NiAs-type BeSe | derived from HSE06 and from an estimate of the branch point (r²SCAN) | shifted charge neutrality level (CNL) above the VBM: 0.583 eV
thortveitite-type Ca2As2O7 [C2/m, #12] | derived from HSE06 and from an estimate of the branch point (r²SCAN) | shifted charge neutrality level (CNL) above the VBM: 3.817 eV
tetragonal TlInSe2 | derived from HSE06 and from an estimate of the branch point (r²SCAN) | shifted charge neutrality level (CNL) above the VBM: 0.652 eV
Cd4TeSe3 [Pmm2, #25] | derived from HSE06 and from an estimate of the branch point (r²SCAN+rVV10) | shifted charge neutrality level (CNL) above the VBM: 1.204 eV
CdP2 [Pna21] | derived from HSE06 and from an estimate of the branch point (r²SCAN+rVV10) | shifted charge neutrality level (CNL) above the VBM: 0.667 eV
zinc-blende CdS [F-43m] | derived from HSE06 and from an estimate of the branch point (r²SCAN) | shifted charge neutrality level (CNL) above the VBM: 1.788 eV
cubic GaAs | derived from HSE06 and from an estimate of the branch point (r²SCAN+rVV10) | shifted charge neutrality level (CNL) above the VBM: 0.455 eV
TlIn5S6 [P21/m, #11] | derived from HSE06 and from an estimate of the branch point (r²SCAN) | shifted charge neutrality level (CNL) above the VBM: 0.704 eV
Ca3GaAs3 [Pnma, #62] | derived from HSE06 and from an estimate of the branch point (r²SCAN) | shifted charge neutrality level (CNL) above the VBM: 0.419 eV
SrS3 [P-421m] | derived from HSE06 and from an estimate of the branch point (r²SCAN) | shifted charge neutrality level (CNL) above the VBM: 1.024 eV
Zn2SiO4-II | derived from HSE06 and from an estimate of the branch point (r²SCAN) | shifted charge neutrality level (CNL) above the VBM: 4.042 eV
BaZnAsF [P4/nmm, #129] | derived from HSE06 and from an estimate of the branch point (r²SCAN) | shifted charge neutrality level (CNL) above the VBM: 0.139 eV
Ca3AsCl3 [Pm-3m] | derived from HSE06 and from an estimate of the branch point (r²SCAN) | shifted charge neutrality level (CNL) above the VBM: 0.753 eV
distorted antiperovskite Ca3AsN | derived from HSE06 and from an estimate of the branch point (r²SCAN) | shifted charge neutrality level (CNL) above the VBM: 0.92 eV
8H-ZnS [P63mc] | derived from HSE06 and from an estimate of the branch point (r²SCAN) | shifted charge neutrality level (CNL) above the VBM: 1.880 eV
chalcopyrite BeSnAs2 [I-42d, #122] | derived from HSE06 and from an estimate of the branch point (r²SCAN+rVV10) | shifted charge neutrality level (CNL) above the VBM: 0.23 eV
Ba4Bi2O [I4mm, #107] | derived from HSE06 and from an estimate of the branch point (r²SCAN+rVV10) | shifted charge neutrality level (CNL) above the VBM: 0.488 eV